First-principles data

Compound	Symmetry	System	Method	Remark	Result
cubic Co (cobalt)	Fm-3m, No. 225	ledge along [010] on the (100)-oriented surface, unreconstructed, one layer high, from the vicinal (301) surface with terraces 5.2 Å wide	RPBE on rescaled PBEsol geometries	the same calculation in r2SCAN+rVV10 missed its lab check	step formation energy per period 355 meV; step formation energy per length 99.8 meV/Å
cubic Pt (platinum)	Fm-3m, No. 225	[11-2]-oriented open step edge on the (111) face, unreconstructed, one layer high, from the vicinal (243) surface with terraces 8.3 Å wide	LDA on rescaled PBEsol geometries	the same calculation in r2SCAN+rVV10 missed its lab check	step formation energy per period 851 meV; step formation energy per length 178.1 meV/Å
NiSi2 (nickel disilicide)	-	[11-2]-oriented open step edge on the (111) face, fluorite structure, unreconstructed, terrace ending in a whole Si-Ni-Si layer, one layer high, from the vicinal (375) surface with terraces 9.5 Å wide, third lowest-energy edge termination in PBEsol at midway chemical potentials, whose least coordinated atom is Ni with 4 neighbours, with 1 fewer Si atom per period than the crystal and its terraces would have	LDA on rescaled PBEsol geometries	the same calculation in r2SCAN+rVV10 missed its lab check	step formation energy per period (chemical potentials midway between the pure elements' limits) 1469 meV; step formation energy per length (chemical potentials midway between the pure elements' limits) 223.7 meV/Å; step formation energy per period (Ni-rich, at pure Ni's chemical potential) 1124 meV; step formation energy per period (Si-rich, at pure Si's chemical potential) 1814 meV